- Sr2MgRhO6 (100) in I4/m, 8.3 Å slab: r²SCAN (remark: not the ground state) calculated band gap 0.00 eV
- CsK2Li3Se3O12 in Imm2: RS-DDH calculated band gap 8.57 eV
- ScTiSi in P4/nmm, (001) surface, 14.3 Å film: r²SCAN calculated band gap 0.00 eV
- MgAuSb (110) in F-43m, 6.8 Å slab: HSE06 calculated band gap 0.00 eV
- TiIr3 in P6_3/mmc: r²SCAN+SOC calculated band gap 0.00 eV
- KIrSe2 in R-3m: PBEsol0 calculated band gap 2.58 eV
- Sr2SiO4 (001) in Fddd, 9.7 Å slab: PBEsol calculated band gap 3.49 eV
- Zr3V2Ag in P4/mmm: HSE06 calculated band gap 0.00 eV
- LaRhGe in C2/m, (001) surface, 20.7 Å film: HSE06 calculated band gap 0.00 eV
- CsTlF2 (001) in C2/m, 10.8 Å slab: HSE06 calculated band gap 4.88 eV
- CaZnAs (110) in C2/m, 11.6 Å slab: HISS calculated band gap 0.60 eV
- BaAu2GaSi (100) in P4/nmm, 4.5 Å slab: r²SCAN+SOC calculated band gap 0.00 eV